Calculated properties

At the PET-OMat-S (machine-learned potential) level, monoclinic NiCdMg4O6 (P2/m, monoclinic) shows a volume of 10.3 Å³ per atom.
At the DFT (r2SCAN) level, rhombohedral MoAl6O12 (R-3, rhombohedral) shows a lattice constant a of 8.590 Å, a lattice constant c of 8.039 Å, a density of 4.362 g/cm³, a mean distance to the nearest neighbour of 1.863 Å, a shortest distance from O to its first shell of neighbours of 1.840 Å and a longest distance from O to its first shell of neighbours of 2.018 Å.
At the DFT (r2SCAN) level, a 2D sheet of ordered Hf0.5Zr0.5TeSe (biaxial in-plane strain ε = -0.8%) (remark: doubtful) shows a work function of 4.88 eV.
At the DFT (r2SCAN) level, rhombohedral LaSbSc2O6 (R32, rhombohedral) (at 8 GPa) shows a calculated smallest direct gap of 1.292 eV.